Hf3CN2 (space group I4/mmm, #139), (110) surface, 4.6 Å film by GGA-PBE => surface energy per unit area 1.66 J/m2